First-principles data

PBE gives Ru2Ba3KO9 in P6_3/mmc, no. 194 (remark: without LO-TO splitting) a maximum zone-center phonon frequency (no LO-TO splitting) of 748 cm-1.